Al3Li2NiY3 (P-62m), in the Y3NiZn2Al3 lattice | optB86b-vdW | electronic DOS in a window of about ±0.2 eV centered on the Fermi energy 0.953 states/eV per atom
La6BiO12 (R-3) | DFT (PBEsol) | electronic DOS in a window of about ±0.4 eV centered on the Fermi energy 0.848 states/eV per atom
MgS4Se2Zn5 (P3m1) | r2SCAN+D3(BJ)-ATM | CBM effective mass 0.19 m0
AsGa3InP3 (Cm) | r2SCAN meta-GGA | unit-cell edge length a 13.14 Å | lattice constant b 3.966 Å | lattice constant c 6.901 Å | mass density 4.610 g/cm3 | average distance from each atom to its closest neighbor 2.391 Å | angle β between the conventional lattice vectors a and c 99.88 degrees
KLu2NbO6 (R3) | DFT (PBEsol) | frequency of the lowest Γ-point optical mode (negative values denote imaginary frequencies) 96.94 cm-1 | orientationally averaged electronic relative permittivity ε_r,∞ 4.272 | orientationally averaged refractive index in the long-wavelength limit 2.067 | Δn (n_e − n_o) -0.058
Ga5InSb6 (Pmm2) | PET-OMat-S (machine-learned potential) | compression modulus 41 GPa
Br2Cl4InLiNa2 (P1), [100] axis strained by +1.6%, remaining dimensions unchanged | DFT (PBEsol) | energy relative to the unstrained structure 0.701 meV/atom | σ (uniaxial, tension positive) 0.524 GPa
Mo3S2SeTe3 (Cm), at a pressure of 6 GPa | rVV10 | V/N 21 Å³/atom